When the (001) surface of AuAl [P4/nmm] (10.5 Å film) is calculated with r²SCAN (remark: doubtful), the work function φ is 4.24 eV.

When TaNbW6S12Se4 [Imm2] is calculated with SG4, the near-Fermi-level density of states (DOS, window half-width ≈ 0.4 eV) is 0.218 states/eV per atom.

We ran r²SCAN on SnZrS3(010) [Pnma, #62] (3.7 Å thick film) and found that its VBM depth below vacuum is 6.43 eV.

When Ga5P3As2 [Cm, #8] is calculated with GGA-PBEsol, the ΔHf is -0.37 eV atom⁻¹.